Crystal	Space group	Case	measured	Theory	Remark	Result
Al$_{2}$Hf$_{6}$O	P-3m1, no. 164	-	-	DFT (LDA)	-	density of states within about 0.2 eV of the Fermi level 0.959 states/eV per atom
Nb2Ta2SSe7	P3m1	-	-	r²SCAN+D3(BJ)	-	volume 22 Å³ per atom
vacancy-ordered double perovskite Rb$_{2}$SeBr$_{6}$	-	uniaxially strained by +2.4% along [111], zero transverse strain	-	DFT-HSE06	doubtful	mean electron mass 0.44 electron masses
AlRh$_{2}$Fe	P4/mmm, no. 123	-	-	r²SCAN+rVV10	-	volume 13 Å³ per atom
Ni$_{2}$Rh$_{5}$Fe	I4/mmm, no. 139	-	-	PET-OMat-S (machine-learned potential)	-	elastic constant C44 162.5 GPa; Poisson's ratio (Hill average) 0.245; longitudinal speed of sound in a polycrystal 5.662 km/s; transverse speed of sound in a polycrystal 3.292 km/s; elastic Debye temperature 464.2 K
rambergite (MnS)	-	90° spiral magnetic order	MnS (wurtzite, P63mc): ordered moment 5 μB (for Mn)	DFT-HSE06	-	largest spin moment on one atom 4.478 μB
Ga$_{2}$HgTe$_{2}$Se$_{2}$	P1, no. 1	-	-	SevenNet-l3i5 (machine-learned potential)	without LO-TO splitting	top optical phonon 222 cm⁻¹
PtNbS$_{2}$Se$_{2}$	R3m, no. 160	under an applied pressure of 3 GPa	-	mBEEF	-	density of states within about 0.2 eV of the Fermi level 0.498 states/eV per atom